First-principles data

| Formula | Symmetry | Case | Method | Remark | Result |
|---|---|---|---|---|---|
| ScTiTaO6 | Pc, monoclinic | - | r2SCAN meta-GGA | - | high-frequency dielectric constant 5.14; frequency of the softest optical mode at the Brillouin-zone center 73 cm-1; max. Gamma-point phonon frequency (incl. LO/TO splitting) 856 cm-1; mean polar phonon frequency 243 cm-1 |
| Cs2LuF5 | Amm2, orthorhombic | - | r2SCAN meta-GGA | without LO-TO splitting | ω_max(Γ) 439 cm-1 |
| SnICl | Pnma | temperature: 300, bands: hse06, carriers: holes, doping: 19 | perturbation theory (r2SCAN) | - | ε_inf specified in the AMSET settings 6.0 |
| Li2PtSb | F-43m, cubic | wavelength: 800, thickness: 10 | GGA-PBEsol | - | a* (+ red, − green) 7; b* color value (+ yellow, − blue) -18; C* 20; flat-surface solar absorptance 41 %; visible light transmission (VLT) at 10 nm film thickness 70 %; energy width of the hyperbolic regime 0.00 eV |
| TaNbS4 | P-6m2, hexagonal | - | r2SCAN+rVV10 | - | calculated bandgap energy 0.00 eV |
| fluorite-type europium(II) chloride | - | - | DFT-LDA | - | inverse absorption coefficient α⁻¹ at 30.4 nm from time-dependent density functional theory 37.3 nm; inverse absorption coefficient α⁻¹ at 58.4 nm from time-dependent density functional theory 15.7 nm; TD-DFT reflectivity R at λ = 30.4 nm 0.70 %; TD-DFT reflectivity R at λ = 58.4 nm 2.7 %; ratio of the absorption depth at 30.4 nm to that at 58.4 nm 2.4 |
| LiY3SiSe6S | P6_3, hexagonal | - | r2SCAN meta-GGA | - | high-frequency dielectric constant 7.54 |
| BaPb2As2 | R-3m | - | rev-vdW-DF2 | - | V/N 32.1 Å³/atom |
| O2-LiCoO2 | P63mc | - | r2SCAN+U | - | static dielectric constant ε0 11.9 |
| KF5 | Fmm2, orthorhombic | - | vdW-DF3-opt2 | - | V/N 14.7 Å³/atom |
| KNaAu | Pnma, orthorhombic | - | r2SCAN meta-GGA | - | net spin moment 0.00 Bohr magnetons per atom |
| Li2MgIn3 | Pmma | - | r2SCAN, from the optical spectrum | - | free-carrier plasma energy 5.81 eV |